At the r2SCAN level, BiZrO3F3 [R3, No. 146] (spin polarisation off) shows a computed E_gap of 2.10 eV.
At the r2SCAN level, CsBaCuC4 [R3m] shows a computed E_gap of 3.27 eV.
At the evGW0 level, mixed-valence perovskite CsAuCl3 shows a computed E_gap of 1.25 eV.
At the r2SCAN level, C5H3N2Cl5 [P1, No. 1] shows a computed E_gap of 2.79 eV.
At the HSE06+D3 level, LaBiO2Se [I4mm, No. 107] shows a computed E_gap of 2.51 eV.
According to HSE06, Cs7Sn2I8Br3 [P4/mmm, No. 123] has a computed E_gap of 1.12 eV.
At the r2SCAN level, CaMn3O6 [R3] shows a computed E_gap of 1.07 eV.
According to HSEsol, BaAl2TeSe3 [C2, No. 5] has a computed E_gap of 3.45 eV.
According to HSE06, RaPtI6 [P42/m, No. 84] has a computed E_gap of 1.17 eV.
At the HSE06 level, T′-phase La2CuO4 shows a computed E_gap of 2.23 eV.
At the PBEsol level, Mg2Ni5In3 [R-3m] shows a computed E_gap of 0.00 eV.
According to HSE06, Na2YCuSe3 [P63/mmc] has a computed E_gap of 1.43 eV.
At the HSE06+D3 level, ordered CuI0.75Br0.25 [P-43m, No. 215] shows a computed E_gap of 2.50 eV.
According to r2SCAN, Mg13Ni2Pb2 [I4/mmm, No. 139] has a computed E_gap of 0.00 eV.
According to r2SCAN+rVV10, Rb3SiS3 [C2/m, No. 12] has a computed E_gap of 3.15 eV.
According to HSE06+D3, C4N4Te4 [C2/m, No. 12] has a computed E_gap of 1.44 eV.
According to HSE06, PbF4 [I4/mmm, No. 139] has a computed E_gap of 4.20 eV.
According to HSE06, La2TaSbO8 [P2, No. 3] has a computed E_gap of 5.09 eV.
At the PBE level, Pr2Zn6Ge3 [P-62m, No. 189] (remark: 4f levels left out) shows a computed E_gap of 0.00 eV.
According to PBEsol, Pa3As4 [I-43d] has a computed E_gap of 0.00 eV.
According to HSE06, Na3Mg2PBr4 [R-3m, No. 166] has a computed E_gap of 3.36 eV.
At the HSE06 level, CsCo2O4 [I-4, No. 82] shows a computed E_gap of 2.49 eV.
At the r2SCAN level, RbLuInF7 [Cc, No. 9] shows a computed E_gap of 5.55 eV.
At the PBE0 level, NaPbLuF6 [P-62c, No. 190] shows a computed E_gap of 6.55 eV.